Calculated properties

Task: estimate the HSE06 result for Mo3O5 in P-1.
Answer: theoretical lowest direct bandgap 0.97 eV and density 7.06 g cm⁻³

Q: What does r2SCAN give for Co2Ni4B in P4/nbm (remark: the magnetic order is undecided)?
A: The largest local moment is 2.07 μB, the magnetization is 0.88 T, the magnitude of the spin polarization at the Fermi level is 40 % and the ferromagnetic stabilization energy relative to the lowest competing magnetic order is 0.0 meV per magnetic atom.

Q: What does r2SCAN give for Co2RuGa4 in P4/mmm?
A: The largest local moment is 1.14 μB, the magnetization is 0.05 T, the magnitude of the spin polarization at the Fermi level is 24 % and the ferromagnetic stabilization energy relative to the lowest competing magnetic order is -20.9 meV per magnetic atom.

Q: What does r²SCAN+U give for Fe2VO5 in P-1?
A: The E_form is -1.94 eV/atom.

When Ti2O3 (corundum, R-3c) is measured, the formation enthalpy is -367 kcal/mol, or -3.18 eV/atom.
Task: estimate the r²SCAN+U result for titanium(III) oxide in P21.
Answer: E_form -3.06 eV/atom

Task: estimate the r2SCAN result for silver tetraiodozincate in I-4.
Answer: theoretical bandgap 2.53 eV

Task: estimate the LDA result for Ba3FeTiN4 in C2/c (compare: mixture).
Answer: V_LDA 18.22 Å^3/atom, LDA-calculated formation enthalpy ΔH_f at 0 K -1.140 eV/atom and maximum atomic moment m_max within the LDA 1.38 μB

Task: estimate the r2SCAN result for ScGa3O6 in P-1.
Answer: E_form -2.52 eV/atom